Simulation summary

formula	space group	case	functional	remark	result
CaNb$_2$F$_{12}$	C2	hole transport	r²SCAN+SOC	The holes are so heavy that they may hop rather than move in bands, which the calculation assumes	Seebeck coefficient S at T = 600 K and doping concentration 1e+18 cm⁻³ 943 uV/K; Seebeck coefficient S at T = 600 K and doping concentration 1e+19 cm⁻³ 745 uV/K; Seebeck coefficient S at T = 600 K and doping concentration 1e+20 cm⁻³ 547 uV/K; Seebeck coefficient S at T = 600 K and doping concentration 1e+21 cm⁻³ 350 uV/K
Ba$_2$Ti$_6$O$_{11}$N$_2$	Cm	-	r2SCAN	signs depend on the cell's orientation	EO coefficient r23 0.89 pm/V; EO coefficient r21 -0.75 pm/V; EO coefficient r31 -0.49 pm/V; EO coefficient r42 0.17 pm/V
shandite-type Ni$_3$Sn$_2$S$_2$	R$\bar{3}$m	-	r2SCAN	-	mean on-site force constant Φ$_{ii}$ of Ni 113 N/m; mean on-site force constant Φ$_{ii}$ of Sn 76 N/m; mean on-site force constant Φ$_{ii}$ of S 174 N/m
alpha-LiAlO2	R-3m	at 300 K	r2SCAN	-	κ-weighted median phonon group velocity for transport along the most conductive direction 4.6 km/s; median phonon lifetime (heat-carrying modes, κ$_{max}$ direction) 2.5 ps
mixed-valence perovskite CsAuI$_3$	-	n-type conduction	HSE06+SOC	-	Seebeck coefficient S at T = 300 K and doping concentration 1e+18 cm⁻³ -504 uV/K; Seebeck coefficient S at T = 300 K and doping concentration 1e+19 cm⁻³ -306 uV/K; Seebeck coefficient S at T = 300 K and doping concentration 1e+20 cm⁻³ -116 uV/K; Seebeck coefficient S at T = 300 K and doping concentration 1e+21 cm⁻³ -22 uV/K
Ba$_3$Si$_2$P$_4$	C2/c	temperature: 600 K	r²SCAN+rVV10	-	upper cut-off frequency enclosing 50% of the integrated spectral thermal conductivity κ(ω) for 100 nm grains 52 cm⁻¹; upper cut-off frequency enclosing 90% of the integrated spectral thermal conductivity κ(ω) for 100 nm grains 175 cm⁻¹
SnSb$_4$O$_{12}$	I4/mmm	-	HSE06	-	ε$_∞$ 3.89; real part of the refractive index 1.97; refractive index anisotropy (Δn) 0.083; optical reflectivity at photon energies below E$_g$ 0.107; electronic polarizability 25.4 Å³ per formula unit
V$_3$S$_4$	C2/m	sulfur 2p core state, reference: 2H-TaS2, in space group 194	r2SCAN	-	binding energy E$_B$ (E$_F$ = 0) 161.62 eV; core-level shift (CLS) 0.81 eV; core-level shift in the initial-state approximation 0.66 eV; relaxation contribution to the binding energy shift 0.15 eV
LaRu$_2$Ge$_2$	I4/mmm	-	r2SCAN	-	average linear thermal expansion coefficient at 1000 K 8.7 ppm/K; average linear thermal expansion coefficient at 1300 K 8.8 ppm/K
KBrF$_6$	R$\bar{3}$m	n-type conduction	HSE06+SOC	-	Seebeck coefficient S at T = 600 K and doping concentration 1e+18 cm⁻³ -816 uV/K; Seebeck coefficient S at T = 600 K and doping concentration 1e+19 cm⁻³ -618 uV/K; Seebeck coefficient S at T = 600 K and doping concentration 1e+20 cm⁻³ -419 uV/K; Seebeck coefficient S at T = 600 K and doping concentration 1e+21 cm⁻³ -221 uV/K
BaSnSi2O6	Cmcm, no. 63	-	r2SCAN	-	root-mean-square displacement of Ba along one axis at 298 K 0.086 Å; root-mean-square displacement of Sn along one axis at 298 K 0.079 Å; root-mean-square displacement of Si along one axis at 298 K 0.072 Å; root-mean-square displacement of O along one axis at 298 K 0.101 Å
Ba$_2$Co(AsO$_4$)$_2$	P$\bar{1}$	-	r²SCAN+U and HSE06	-	static dielectric constant ε$_0$ 9.0